formula, case, method, d(Pt–F) for the bond broken by the reaction [Å], MBO of the Pt–F bond that breaks in the reaction, d(H–O) for the bond broken by the reaction [Å], MBO of the H–O bond that breaks in the reaction, Pt–O distance (bond formed in the reaction) [Å], MBO of the Pt–O bond that forms in the reaction
the product complex of the gas-phase protolysis PtF6 + CH3CH2OH → Pt(CH3CH2O)F5 + HF, triplet, ωB97X-D3(BJ), 3.52, 0.04, 2.71, 0.00, 2.00, 0.60